Task: estimate the r2SCAN with HSE06 band edges result for a Co dopant on a Zn site in tetragonal AsFSrZn (P4/nmm, No. 129).
Answer: zero-phonon energy for hole capture at a centre of charge -1 0.89 eV, classical activation energy for non-radiative capture of a hole by the defect with charge -1 0.31 eV and peak photon energy emitted if hole capture by the -1 charge state is radiative 0.60 eV

Task: estimate the r2SCAN+rVV10 with HSE06 band edges result for an O self-interstitial in tetragonal CdMoO₆Te (P4̄2₁m, No. 113).
Answer: ZPL position for electron capture by a center of charge -1 2.47 eV, reorganisation energy λ for electron capture by a centre of charge -1 1.67 eV, mean phonon energy E_ph for capture of an electron by the -1 charge state 56 meV, Huang–Rhys factor (lower bound) for electron capture in the -1 charge state 29.9, classical barrier for electron capture by multiphonon emission at a center of charge -1 0.10 eV and peak photon energy emitted if electron capture by the -1 charge state is radiative 0.81 eV

Task: estimate the r2SCAN+rVV10 with HSE06 band edges result for a Mg dopant on a Ge site in orthorhombic GeO (Pca2₁, No. 29) (remark: further charges may be stable).
Answer: zero-phonon energy for hole capture at a centre of charge -2 1.89 eV, relaxation energy for hole capture in charge state -2 0.56 eV, ⟨ħω⟩ (h⁺ capture, initial q = -2) 37 meV, peak photon energy emitted if hole capture by the -2 charge state is radiative 1.33 eV and free-to-bound emission linewidth at 300 K (hole capture in charge state -2) 0.43 eV

Task: estimate the r2SCAN with HSE06 band edges result for a Mg dopant on a Cu site in rhombohedral Cu₃STe₃V (R3m, No. 160) (remark: further charges may be stable).
Answer: zero-phonon energy for hole capture at a centre of charge -1 0.65 eV, relaxation energy for hole capture in charge state -1 0.06 eV, peak photon energy emitted if hole capture by the -1 charge state is radiative 0.58 eV and free-to-bound emission linewidth at 300 K (hole capture in charge state -1) 0.13 eV